Simulation summary

GaP, magnesium replacing gallium next to cadmium replacing gallium, charge -1, spin 1/2, about Cs symmetry, nucleus: P with 4 Ga at 2.36 to 2.37 Å, 7.72 Å from the atom with the most spin by DD-PBE0 on HSE06 geometries (remark: the isotropic part lacks core polarization) → isotropic component of the phosphorus-31 hyperfine tensor 13.5 MHz, dipolar ³¹P hyperfine coupling T (A∥ = A_iso + 2T) 13.3 MHz